DFT results

formula, system, functional, shortest Ru–Al bond length between adsorbate and surface [Å], shortest C–Ru bond length between adsorbate and surface [Å], shortest C–Al bond length between adsorbate and surface [Å], shortest O–Al bond length between adsorbate and surface [Å], largest Ru-C bond length inside the adsorbate [Å], largest C-O bond length inside the adsorbate [Å]
"Ru(CO)5(ads) on RuAl(100) (Al-term., 5.0 C2H5/nm² preadsorbed)", 1.61 nm² cell, rev-vdW-DF2, 2.79, 2.08, 2.18, 1.82, 2.13, 1.44